{"compound": "Li4Ni(PO4)2", "space_group": "P21/c", "method": "r2SCAN+U", "E_f [eV/atom]": -2.4}
{"compound": "CsBeCl3", "space_group": "R3m", "method": "r2SCAN+rVV10", "E_f [eV/atom]": -2.0}
{"compound": "Lu2TiO5", "space_group": "Cmcm", "method": "r2SCAN+rVV10", "E_f [eV/atom]": -3.7}
{"compound": "Er2Hf2O7", "space_group": "Fd-3m", "method": "r2SCAN meta-GGA", "E_f [eV/atom]": -3.9}
{"compound": "BaZn2Ge2", "space_group": "I4/mmm", "method": "r2SCAN meta-GGA", "E_f [eV/atom]": -0.4}
{"compound": "BaCoO2", "space_group": "P3121", "method": "r2SCAN+U+rVV10", "E_f [eV/atom]": -2.1}
{"compound": "Li5Ni3N3", "space_group": "P-62m", "method": "r2SCAN meta-GGA", "E_f [eV/atom]": -0.4}
{"compound": "RbBS2", "space_group": "R-3c", "method": "r2SCAN meta-GGA", "E_f [eV/atom]": -1.0}
{"compound": "Ge2Te3", "space_group": "R-3m", "method": "optB86b-vdW", "E_f [eV/atom]": 0.0}
{"compound": "Cd6PtO8", "space_group": "Fm-3m", "method": "r2SCAN meta-GGA", "E_f [eV/atom]": -1.2}
{"compound": "Bi2Te2O5(TeO3)2", "space_group": "P21/c", "method": "HSE06 hybrid DFT", "E_f [eV/atom]": -1.0}
{"compound": "erbium vanadate", "space_group": "I41/amd", "method": "r2SCAN+U", "E_f [eV/atom]": -3.3}
{"compound": "zincblende mercury(II) telluride", "method": "GGA-PBEsol", "E_f [eV/atom]": -0.1, "experiment": "formation enthalpy = -7.6 kcal/mol (298 K)"}
{"compound": "Zr4FePt", "space_group": "I422", "method": "r2SCAN meta-GGA", "E_f [eV/atom]": -0.4}
{"compound": "CaTm2Te4", "space_group": "P2/m", "method": "r2SCAN meta-GGA", "E_f [eV/atom]": -1.7}
{"compound": "Sr7GeN6", "space_group": "Pbcn", "method": "r2SCAN meta-GGA", "E_f [eV/atom]": -0.8}